DFT results

the reaction SiH2I2* → SiH2I* + I* on Si-terminated hexagonal MoSi2(10-11) | rev-vdW-DF2 (remark: the surface itself rearranges) | transition-state I–Si bond length for the bond being broken: 2.70 angstrom | magnitude of the TS imaginary frequency with the slab atoms held fixed: 84 cm-1 | transition-state net Bader charge of the adsorbate: -0.13 e | ZPVE correction to the forward barrier height: -0.03 eV
SiI3* → SiI2* + I* on the Si-terminated NbSi2(10-12) surface | rev-vdW-DF2 | transition-state I–Si bond length for the bond being broken: 3.25 angstrom | magnitude of the TS imaginary frequency with the slab atoms held fixed: 46 cm-1 | transition-state net Bader charge of the adsorbate: -0.52 e | ZPVE correction to the forward barrier height: -0.01 eV
cyclo[CH(SiI2)CHCHCHCH](ads) → cyclo[CH(SiI)CHCHCHCH](ads) + I(ads) over Si-terminated CoSi2 (111) | rev-vdW-DF2 (remark: the saddle has no imaginary mode on a rigid slab) | transition-state I–Si bond length for the bond being broken: 2.74 angstrom | transition-state net Bader charge of the adsorbate: -1.06 e | ZPVE correction to the forward barrier height: -0.02 eV
I abstraction from adsorbed cyclo[CH(SiI)CHCHCHCH] giving adsorbed cyclo[CH(Si)CHCHCHCH] and adsorbed I on Ni-terminated δ-Ni2Si(100) (b < a < c setting) | rev-vdW-DF2 | transition-state I–Si bond length for the bond being broken: 3.04 angstrom | magnitude of the TS imaginary frequency with the slab atoms held fixed: 40 cm-1 | transition-state net Bader charge of the adsorbate: -0.13 e | ZPVE correction to the forward barrier height: 0.00 eV